DFT results

Within r2SCAN, Co4Ta4Si7 in I4/mmm is found to have an elastic stiffness C11 of 447 GPa, an elastic stiffness C12 of 154 GPa, an elastic stiffness C13 of 124 GPa, an elastic stiffness C33 of 439 GPa, an elastic stiffness C44 of 128 GPa and an elastic stiffness C66 of 145 GPa.

Within r2SCAN, Zn5NiTi6 in Immm is found to have a maximum spin moment within an atomic sphere of 0.79 μ_B.